Calculated properties

## orthorhombic LiNb14O15 in Pmmm
r²SCAN results
net spin moment: 0.0 μ_B/atom